{"formula": "P21 HfZrO4(001) [ferroelectric hafnia (100)] on I-4 ZnGa2S4(100)", "xc": "r²SCAN+rVV10", "W_sep [J/m^2]": 1.28, "shortest film–substrate distance [Å]": 1.79, "interface dipole barrier [eV]": -0.768}
{"formula": "orthorhombic ZrSi(001)/trigonal Ge2As2Te5(0001) junction", "xc": "r²SCAN+rVV10", "remark": "this method failed a lab check: work of separation", "W_sep [J/m^2]": 1.15}